With PET-OMat-S (machine-learned potential), we obtain for In2Al5P3Sb4 (R3m) an incompressibility of 52 GPa.